Computed values

When an anatase cell of 12 TiO$_{2}$ units in which lead replaces 1 of the titanium atoms and 1 oxygen atom is missing (most stable configuration found, fully relaxed cell, P1 symmetry, ideal anatase axes with a ≤ b) is calculated with DFT (PBEsol) (remark: not checked against measurements; the anatase cell is partly reconstructed; includes local shifts around the defects), the site-averaged Ti polar displacement δ$_{a}$ is 0.049 Å, the average polar displacement of Ti along b is 0.001 Å, the average polar displacement of Ti along c is 0.045 Å and the P$_{ion}$ (formal charges) is 11.8 μC/cm2.
When rutile TiO2 with 2 Al for Ti and 1 O vacancy in 8 formula units (lowest arrangement found, (100) film at -1% biaxial strain, space group P1, the ideal rutile cell's axes) is calculated with r2SCAN+rVV10 (remark: not checked against measurements; undoped rutile TiO2 comes out much too soft; includes local shifts around the defects), the site-averaged Ti polar displacement δ$_{a}$ is 0.037 Å, the average polar displacement of Ti along b is 0.034 Å, the average polar displacement of Ti along c is 0.038 Å and the P$_{ion}$ (formal charges) is 11.6 μC/cm2.
When TiO$_{2}$:Mg (rutile, 1 Mg_Ti + 1 V_O in 8 f.u.) (lowest-energy arrangement considered, (101) film with in-plane lattice parameters fixed to those of RuO$_{2}$, SG P1, axes as in ideal rutile) is calculated with DFT (PBEsol) (remark: not checked against measurements; for one orientation of the dopants; undoped rutile TiO2 comes out much too soft; includes local shifts around the defects), the site-averaged Ti polar displacement δ$_{a}$ is 0.007 Å, the average polar displacement of Ti along b is 0.005 Å and the average polar displacement of Ti along c is 0.092 Å.
We ran r2SCAN+rVV10 on (In, Mo) co-doped rutile TiO$_{2}$ with 2 In and 1 Mo on Ti sites in 8 formula units (lowest-energy config. found, stress = 0, s.g. Imm2, ideal-rutile axes a ≤ b) (remark: not checked against measurements; undoped rutile TiO2 comes out much too soft; includes local shifts around the defects) and found that its site-averaged Ti polar displacement δ$_{a}$ is 0.049 Å, its average polar displacement of Ti along b is 0.049 Å and its average polar displacement of Ti along c is 0.000 Å.
We ran DFT-LDA on Zr-doped anatase TiO$_{2}$ (3 Zr replacing Ti per 8 f.u.) (SG P2, 1 SQS cell, unstressed, ideal-anatase axes a ≤ b) (remark: not checked against measurements; includes local shifts around the defects) and found that its site-averaged Ti polar displacement δ$_{a}$ is 0.006 Å, its average polar displacement of Ti along b is 0.006 Å, its average polar displacement of Ti along c is 0.000 Å and its P$_{ion}$ (formal charges) is 0.7 μC/cm2.
We ran r2SCAN+rVV10 on anatase TiO2 with 2 Ga for Ti and 2 interstitial H in 8 formula units (lowest arrangement found, stress-free, space group P21, the ideal anatase cell's axes a ≤ b) (remark: not checked against measurements; includes local shifts around the defects) and found that its site-averaged Ti polar displacement δ$_{a}$ is 0.023 Å, its average polar displacement of Ti along b is 0.023 Å, its average polar displacement of Ti along c is 0.000 Å and its P$_{ion}$ (formal charges) is 1.4 μC/cm2.
When TiO$_{2}$:Al (rutile, 2 Al_Ti + 1 V_O in 12 f.u.) (one special quasirandom structure, relaxed to zero stress, P1, a ≤ b in the ideal rutile setting) is calculated with DFT (PBEsol) (remark: not checked against measurements; undoped rutile TiO2 comes out much too soft; includes local shifts around the defects), the site-averaged Ti polar displacement δ$_{a}$ is 0.010 Å, the average polar displacement of Ti along b is 0.011 Å and the average polar displacement of Ti along c is 0.031 Å.
When perovskite-type BaTiO$_{3}$ in which calcium replaces 5 of the barium atoms in 8 formula units (single SQS, fully relaxed, space group Pmm2, pseudocubic a ≤ b ≤ c) is calculated with DFT (PBEsol) (remark: not checked against measurements; the perovskite cell's tilts and polarity may come from its cation order; includes local shifts around the defects), the site-averaged Ti polar displacement δ$_{a}$ is 0.000 Å, the average polar displacement of Ti along b is 0.000 Å and the average polar displacement of Ti along c is 0.213 Å.
We ran DFT (PBEsol) on (Y, Ta) co-doped rutile TiO$_{2}$ with 1 Y and 1 Ta on Ti sites in 8 formula units (most stable configuration found, cell and ions fully relaxed, Cm symmetry, ideal rutile axes (a ≤ b)) (remark: not checked against measurements; undoped rutile TiO2 comes out much too soft; includes local shifts around the defects) and found that its site-averaged Ti polar displacement δ$_{a}$ is 0.038 Å, its average polar displacement of Ti along b is 0.038 Å and its average polar displacement of Ti along c is 0.013 Å.
We ran DFT (PBEsol) on SrTiO$_{3}$ perovskite (2 N_O + 1 O vacancy per 4 f.u.) (most favorable arrangement found, cell and ions relaxed, space group P1, referred to pseudo-cubic axes a ≤ b ≤ c) (remark: not checked against measurements; omits the quantum motion that keeps real SrTiO3 non-polar; includes local shifts around the defects) and found that its site-averaged Ti polar displacement δ$_{a}$ is 0.003 Å, its average polar displacement of Ti along b is 0.087 Å and its average polar displacement of Ti along c is 0.024 Å.
When the rutile phase of TiO$_{2}$ ((101)-oriented film, in-plane lattice fixed to that of MoO$_{2}$, space group P1, axes as in undistorted rutile) is calculated with DFT-LDA (remark: not checked against measurements; undoped rutile TiO2 comes out much too soft), the site-averaged Ti polar displacement δ$_{a}$ is 0.000 Å, the average polar displacement of Ti along b is 0.001 Å, the average polar displacement of Ti along c is 0.003 Å and the P$_{ion}$ (formal charges) is 0.6 μC/cm2.
We ran DFT-LDA on rutile TiO$_{2}$ with 1 Ti replaced by Ba and 2 O by F in a supercell of 8 formula units (lowest-energy config. found, stress = 0, s.g. Imm2, ideal-rutile axes a ≤ b) (remark: not checked against measurements; the rutile cell is partly reconstructed; undoped rutile TiO2 comes out much too soft; includes local shifts around the defects) and found that its site-averaged Ti polar displacement δ$_{a}$ is 0.017 Å, its average polar displacement of Ti along b is 0.017 Å, its average polar displacement of Ti along c is 0.000 Å and its P$_{ion}$ (formal charges) is 7.4 μC/cm2.
We ran DFT (PBEsol) on perovskite-type SrTiO$_{3}$ in which zirconium replaces 1 of the titanium atoms in 4 formula units (pseudomorphic (001) layer, equibiaxial strain +3%, crystal symmetry P1, pseudocubic axis convention a ≤ b) (remark: not checked against measurements; for one orientation of the dopants; omits the quantum motion that keeps real SrTiO3 non-polar; includes local shifts around the defects) and found that its site-averaged Ti polar displacement δ$_{a}$ is 0.149 Å, its average polar displacement of Ti along b is 0.153 Å and its average polar displacement of Ti along c is 0.021 Å.
We ran DFT (PBEsol) on (In, Ta) co-doped rutile TiO$_{2}$ with 2 In and 2 Ta on Ti sites in 8 formula units (lowest arrangement found, stress-free, space group Ima2, the ideal rutile cell's axes a ≤ b) (remark: not checked against measurements; undoped rutile TiO2 comes out much too soft; includes local shifts around the defects) and found that its site-averaged Ti polar displacement δ$_{a}$ is 0.000 Å, its average polar displacement of Ti along b is 0.000 Å, its average polar displacement of Ti along c is 0.055 Å and its P$_{ion}$ (formal charges) is 8.7 μC/cm2.
We ran r2SCAN+rVV10 on a rutile cell of 8 TiO$_{2}$ formula units with 4 Ti replaced with Al and 2 O atoms removed (most stable configuration found, cell and ions fully relaxed, P1 symmetry, ideal rutile axes (a ≤ b)) (remark: not checked against measurements; the rutile cell is probably only metastable; undoped rutile TiO2 comes out much too soft; includes local shifts around the defects) and found that its site-averaged Ti polar displacement δ$_{a}$ is 0.051 Å, its average polar displacement of Ti along b is 0.075 Å, its average polar displacement of Ti along c is 0.067 Å and its P$_{ion}$ (formal charges) is 9.9 μC/cm2.
We ran r2SCAN+rVV10 on TiO$_{2}$:Sc (rutile, 2 Sc_Ti + 1 V_O in 8 f.u.) (Imm2 configuration, lowest in energy of those found, (110) film with biaxial strain η = +2%, axes in the ideal rutile setting, b ≥ a) (remark: not checked against measurements; functionals disagree on whether it's polar; for one orientation of the dopants; undoped rutile TiO2 comes out much too soft; includes local shifts around the defects) and found that its site-averaged Ti polar displacement δ$_{a}$ is 0.042 Å, its average polar displacement of Ti along b is 0.042 Å, its average polar displacement of Ti along c is 0.000 Å and its P$_{ion}$ (formal charges) is 5.4 μC/cm2.
We ran DFT (PBEsol) on Zr-doped rutile TiO$_{2}$ (1 Zr replacing Ti in 8 formula units) (coherent (110) epilayer on IrO$_{2}$ substrate, SG Cm, ideal rutile crystal axes (a ≤ b)) (remark: not checked against measurements; for one orientation of the dopants; its symmetry isn't settled; undoped rutile TiO2 comes out much too soft; includes local shifts around the defects) and found that its site-averaged Ti polar displacement δ$_{a}$ is 0.001 Å, its average polar displacement of Ti along b is 0.001 Å and its average polar displacement of Ti along c is 0.163 Å.
We ran DFT-LDA on RP Ba$_{3}$Ti$_{2}$O$_{7}$ ((001) film at 0% biaxial strain, space group Fmm2, the ideal Ruddlesden-Popper cell's axes a ≤ b) (remark: not checked against measurements; functionals disagree on how polar it is) and found that its site-averaged Ti polar displacement δ$_{a}$ is 0.039 Å, its average polar displacement of Ti along b is 0.039 Å and its average polar displacement of Ti along c is 0.000 Å.
When perovskite-type BaTiO$_{3}$ in which hafnium replaces 2 of the titanium atoms in 8 formula units (SG Cm, 1 SQS, stress = 0, pseudocubic a ≤ b ≤ c) is calculated with DFT-LDA (remark: not checked against measurements; includes local shifts around the defects), the site-averaged Ti polar displacement δ$_{a}$ is 0.061 Å, the average polar displacement of Ti along b is 0.061 Å and the average polar displacement of Ti along c is 0.151 Å.
When PbTiO$_{3}$ crystallized in a perovskite lattice ((001) film at +3% biaxial strain, space group Pmc21, pseudocubic axes a ≤ b) is calculated with DFT (PBEsol) (remark: not checked against measurements; functionals give different space groups), the site-averaged Ti polar displacement δ$_{a}$ is 0.243 Å, the average polar displacement of Ti along b is 0.243 Å and the average polar displacement of Ti along c is 0.000 Å.
When BaTiO$_{3}$ crystallized in a perovskite lattice (+3% biaxial strain in the (001) film plane, Amm2 symmetry, axes of the pseudocubic cell with a ≤ b) is calculated with DFT (PBEsol) (remark: not checked against measurements), the site-averaged Ti polar displacement δ$_{a}$ is 0.179 Å, the average polar displacement of Ti along b is 0.179 Å and the average polar displacement of Ti along c is 0.000 Å.
We ran DFT (PBEsol) on anatase TiO2 with 1 Dy for Ti and 1 F for O in 8 formula units (lowest arrangement found, stress-free, space group Cm, the ideal anatase cell's axes a ≤ b) (remark: not checked against measurements; the anatase cell is probably only metastable; includes local shifts around the defects) and found that its site-averaged Ti polar displacement δ$_{a}$ is 0.013 Å, its average polar displacement of Ti along b is 0.000 Å and its average polar displacement of Ti along c is 0.053 Å.
We ran DFT (PBEsol) on perovskite SrTiO3 with 4 La for Sr and 4 Sc for Ti in 8 formula units (one quasi-random cell, stress-free, space group P1, pseudocubic axes a ≤ b ≤ c) (remark: not checked against measurements; omits the quantum motion that keeps real SrTiO3 non-polar; includes local shifts around the defects) and found that its site-averaged Ti polar displacement δ$_{a}$ is 0.050 Å, its average polar displacement of Ti along b is 0.042 Å and its average polar displacement of Ti along c is 0.065 Å.